Mo2SrO7 [C2/c] | r2SCAN | shear modulus 4 GPa | Young's modulus 12 GPa
Mn2GeSi [P21], gap: HSE06 | Meep, on r²SCAN | mask's difference in best focus between two pitches 5.2 nm | contrast of the mask's dense lines 94.0 %
Ir2ZnTe4 [Fd-3m] | Meep, on r²SCAN+rVV10 with the gap of HSE06 | wire-grid extinction ratio at 365 nm 38.8 dB | wire-grid transmittance at 365 nm 62 %
skutterudite iridium triarsenide | r2SCAN | formation energy -0.49 eV/atom